DFT results

Formula; Space group; System; Method; Remark; E_f [eV]
Hf3Ta2NbC6; P-1; neutral O in an interstitial position, 24-site supercell, all Δμ = 0 relative to the elemental phases; r2SCAN+D3(BJ)-ATM; doubtful: it includes the strain energy of another functional's geometry; 1.7